First-principles data

PBEsol predicts that a neutral Cu interstitial in YNbO4 in P21 (24-atom cell) has a net spin moment of the cell of 0.926 μB and a largest spin moment on one atom of 0.158 μB.

PBE gives ScGa2AlO6 in R3 a hole mass (harmonic mean over directions) of 1.809 m_e.